- BaSb3 (C2/m), r2SCAN structure, axes c < b < a: r²SCAN + spin-orbit coupling (remark: without dispersion, so weakly bound layers or chains may lie too far apart) Fermi velocity averaged over the Fermi surface 5.32 ×10⁵ m/s
- bare Cu(111), reaction Zr(NMe2)4 → Zr(NMe2)3* + NMe2* (Zr(NMe2)4 = tetrakis(dimethylamido)zirconium), 0.88 nm² cell, gas at 10 Pa: transition-state theory on rev-vdW-DF2//r²SCAN+rVV10 (remark: this method missed its lab check on sticking probabilities; crowded by its periodic images; the product can fall back, so it assumes a further step that takes 1 s) log10 of the net turnover frequency in s⁻¹ at 150 °C, neglecting competing reactions -3.3, log10 of the net turnover frequency in s⁻¹ at 250 °C, neglecting competing reactions -6.0, log10 of the net turnover frequency in s⁻¹ at 350 °C, neglecting competing reactions -7.8, log10 of the net turnover frequency in s⁻¹ at 450 °C, neglecting competing reactions -9.1